Calculated properties

## D024 HfPd3 (P63/mmc)
DFT-r2SCAN results
D(E) averaged from about 0.4 eV below to about 0.4 eV above EF: 0.149 states/eV per atom

## TiAu4 (Pnma), +1.5% biaxial strain in the (001) plane
DFT (LDA) results
D(E) averaged from about 0.4 eV below to about 0.4 eV above EF: 0.472 states/eV per atom

## Mn4P3 (C2/m)
DFT-r2SCAN results
D(E) averaged from about 0.4 eV below to about 0.4 eV above EF: 0.523 states/eV per atom
spin polarization near the Fermi level: -18.35 %
largest on-site spin moment: 3.330 μ_B

## Zr4CoPt3Ge4 (Pm)
AM05 results
D(E) averaged from about 0.4 eV below to about 0.4 eV above EF: 0.527 states/eV per atom

## In3Ga3PSb5 (Pmm2)
DFT-r2SCAN results
D(E) averaged from about 0.4 eV below to about 0.4 eV above EF: 0.374 states/eV per atom

## Ag12In3Sn (P4/mmm)
WC results
D(E) averaged from about 0.4 eV below to about 0.4 eV above EF: 0.303 states/eV per atom

## NbCo6Cu5 (Cmmm)
HISS results
remark: doubtful: it relaxed to a cell whose proportions differ from the given one's by over 8%
D(E) averaged from about 0.4 eV below to about 0.4 eV above EF: 0.288 states/eV per atom
spin polarization near the Fermi level: -6.71 %
largest on-site spin moment: 1.945 μ_B

## InGaTi5Sb7 (R3m)
DFT-PBEsol results
D(E) averaged from about 0.4 eV below to about 0.4 eV above EF: 0.861 states/eV per atom
spin polarization near the Fermi level: -5.03 %
largest on-site spin moment: 0.828 μ_B

## In2Al4N3As3 (P3m1), +1.5% shear strain between [0001] and [1-100]
DFT-r2SCAN results
D(E) averaged from about 0.4 eV below to about 0.4 eV above EF: 0.069 states/eV per atom
strain energy: 0.452 meV/atom
shear stress: 0.540 GPa

## NbW3Se5Te3 (P3m1), -3% uniaxial strain along [0001]
optB88-vdW results
D(E) averaged from about 0.4 eV below to about 0.4 eV above EF: 0.252 states/eV per atom

## Os3O6Br5Cl (Fmm2), +1% uniaxial strain along [100]
rev-vdW-DF2 results
D(E) averaged from about 0.4 eV below to about 0.4 eV above EF: 0.687 states/eV per atom
strain energy: 0.712 meV/atom
uniaxial stress (tension positive): 1.172 GPa

## MnNi10 (C2/m), +2.4% uniaxial strain along [010]
vdW-DF2 results
D(E) averaged from about 0.4 eV below to about 0.4 eV above EF: 1.468 states/eV per atom
spin polarization near the Fermi level: -30.92 %
largest on-site spin moment: 2.945 μ_B

## RhSn2 (Cmce), +1% biaxial strain in the (010) plane
DFT-HSE06 results
D(E) averaged from about 0.4 eV below to about 0.4 eV above EF: 0.295 states/eV per atom
strain energy: 2.588 meV/atom
mean in-plane normal stress in the tension-positive convention: 2.059 GPa

## MoRuIrO6 (P-3m1), P-3m1 order with 0% unlike pairs
DFT-PBEsol results
D(E) averaged from about 0.4 eV below to about 0.4 eV above EF: 0.353 states/eV per atom
spin polarization near the Fermi level: -22.62 %
largest on-site spin moment: 1.674 μ_B
ΔE relative to the P3m1 configuration: -0.655 meV/atom

## HfZrTa4Mo2C6 (Pm), -1.5% biaxial strain in the (010) plane
DFT-PBEsol results
D(E) averaged from about 0.4 eV below to about 0.4 eV above EF: 0.320 states/eV per atom
strain energy: 9.783 meV/atom
mean in-plane normal stress in the tension-positive convention: -8.554 GPa

## Co9AgSn2 (P-3m1)
DFT-HSE06 results
D(E) averaged from about 0.4 eV below to about 0.4 eV above EF: 0.366 states/eV per atom
spin polarization near the Fermi level: -34.86 %
largest on-site spin moment: 2.143 μ_B

## Hf4GaS8 (F-43m)
MS1 results
D(E) averaged from about 0.4 eV below to about 0.4 eV above EF: 0.393 states/eV per atom

## W2MoSiC4 (P3m1), -3% biaxial strain in the (0001) plane, other dimensions held
DFT-PBEsol results
D(E) averaged from about 0.4 eV below to about 0.4 eV above EF: 0.467 states/eV per atom
strain energy: 36.11 meV/atom
mean in-plane normal stress in the tension-positive convention: -17.35 GPa

## PdAuAl2 (Fm-3m)
TM results
D(E) averaged from about 0.4 eV below to about 0.4 eV above EF: 0.214 states/eV per atom
E − E(P-3m1): -198.7 meV/atom

## MgCoPtIn (P4/mmm)
DFT-PBEsol results
D(E) averaged from about 0.4 eV below to about 0.4 eV above EF: 0.753 states/eV per atom

## Pd4Ni4Si3Ge (I4mm)
DFT-PBEsol results
D(E) averaged from about 0.4 eV below to about 0.4 eV above EF: 0.192 states/eV per atom
G_VRH: 72.28 GPa
polycrystalline Young's modulus (Hill): 193.8 GPa
single-crystal elastic constant C11: 327.8 GPa
single-crystal elastic constant C12: 108.2 GPa
single-crystal elastic constant C13: 152.0 GPa

## Zr3Sc3Rh4In6 (Amm2)
SCAN+rVV10 results
D(E) averaged from about 0.4 eV below to about 0.4 eV above EF: 0.539 states/eV per atom

## Hf2WV2Se10 (P-3m1)
r2SCAN+rVV10 results
D(E) averaged from about 0.4 eV below to about 0.4 eV above EF: 0.412 states/eV per atom
spin polarization near the Fermi level: 54.91 %
largest on-site spin moment: 1.428 μ_B

## CaMgTi4O8 (Amm2)
DFT (LDA) results
D(E) averaged from about 0.4 eV below to about 0.4 eV above EF: 0.428 states/eV per atom